1. rutile SnO2 (P42/mnm), Nb on Sn's site next to Zn on Sn's site, charge 0, spin 1/2, about Cs symmetry, nucleus: Sn with 6 O at 2.01 to 2.08 Å, 4.7 Å from the atom with the most spin: DD-PBE0 on HSE06 geometries (remark: the isotropic part lacks core polarization) a_iso(¹¹⁹Sn) 14.6 MHz, anisotropic ¹¹⁹Sn hyperfine coupling constant b (A∥ = a + 2b) 0.33 MHz